DFT results

YScO3 [R-3] was studied in hybrid DFT (HSE06), where its lattice parameter along the a axis equals 5.530 angstrom, its c equals 14.70 angstrom, its mass density equals 4.653 g/cm^3, its nearest-neighbor distance averaged over all atoms equals 2.111 angstrom and its minimum interatomic distance equals 2.087 angstrom. Measurements on YScO3 (perovskite, Pnma) find a density of 4.931 g/cm³ (from unit-cell volume).
Within DFT-PBEsol, Ni substituting for Co in D019 WCo3 [P63/mmc] (1 in 18) is found to have a substitutional energy of 0.04 eV.
A neutral niobium-on-tantalum antisite defect (Nb_{Ta}) in hexagonal Ta2NbWS8 [#187] (supercell size: 36 atoms) was studied in r²SCAN+D3(BJ), where its mean outward relaxation of the nearest neighbours around the defect equals 0.008 angstrom and its largest displacement magnitude among host-lattice atoms equals 0.009 angstrom.
Within DFT (r2SCAN), the (11-20) surface of HgP2 [P63/mmc] (6.6 Å film) is found to have an E_vac − EF of 5.03 eV.
monoclinic BeZn2Hg2Te5 [#6] was studied in DFT (r2SCAN), where its strong-absorption onset (α = 10 μm⁻¹) equals 2.061 eV, its reflectivity at 589 nm equals 33.64 %, its real part of the complex refractive index at 589 nm equals 3.681, its real part of the complex refractive index at 193 nm equals 1.593 and its k (193 nm) equals 2.350.
Within HISS, a zinc dopant on an aluminum site (Zn_{Al}) (site 1 of 3) in orthorhombic Y2Au3Al4Sn [#21] (1 in every 12 substituted) is found to have a DOS within ~0.4 eV of EF of 0.261 states/eV per atom.
Ir substituting for Sr in SrSnO3 [Imma] (1 in 8) was studied in DFT-PBEsol, where its net spin magnetic moment per cell equals 3.074 μB.
The (100) surface of Ta4Cr [I4/m] (7.2 Å film) was studied in r²SCAN+rVV10, where its surface energy γ equals 3.42 J/m².
Within vdW-DF3-opt2, a (001) slab of cubic TiSe2 [#227] (film 10.0 angstroms in thickness) is found to have a surface energy γ of 0.55 J/m².
Within HISS, orthorhombic ordered Ta1.5Nb1.5W2Mo2 [#65] is found to have a theoretical bandgap energy of 0.00 eV.
Within DFT-PBEsol, a neutral C interstitial in YZr3N4 [Pm-3m] (32-atom cell, from the pure elements) (remark: doubtful) is found to have an energy of formation of 4.29 eV.
Within TPSSh, hexagonal SnO2 [#180] is found to have a theoretical bandgap energy of 3.18 eV. Experiment gives SnO2 (tetragonal) a band gap of 3.6 eV (bulk value).
A (110) slab of cubic Mn2FeGa [#225] (film 8.2 angstroms in thickness) was studied in HSE12, where its DOS within ~0.2 eV of EF equals 0.239 states/eV per atom, its spin polarization around the Fermi energy equals 15.16 % and its highest spin moment of any atom equals 4.061 μB.
GaAl4B3P8 [Cm] was studied in DFT (r2SCAN), where its lattice parameter along the a axis equals 12.69 angstrom, its b equals 7.260 angstrom and its c equals 6.254 angstrom.
tetragonal LaAu4 [#139] was studied in DFT-PBEsol, where its DOS within ~0.4 eV of EF equals 0.380 states/eV per atom, its modulus of rigidity (Hill average) equals 19.37 GPa, its E_VRH equals 55.04 GPa, its C11 equals 158.8 GPa, its C12 equals 112.7 GPa and its C13 equals 86.81 GPa.
Within hybrid DFT (HSE06), Sn substituting for Sb in Sc4CuC2Sb [P-6m2] (1 in 4) (remark: doubtful: the cells may differ in a second way, such as a distortion that only some of them made, so their differences needn't come from the stated change) is found to have a substitutional energy of 0.19 eV.